At the ωB97M-V//ωB97X-D3(BJ) level, gas-phase fragmentation of the TeO2Cl2⁻ anion to O⁻ and neutral TeOCl2 (remark: not checked against measurements) shows a 0 K dissociation energy of 3.95 eV. At the ωB97M-V//ωB97X-D3(BJ) level, the gas-phase dissociation Se(NH2)(OiPr)⁻ → Se(NH2) + OiPr⁻ (remark: not checked against measurements) shows a 0 K dissociation energy of 0.82 eV.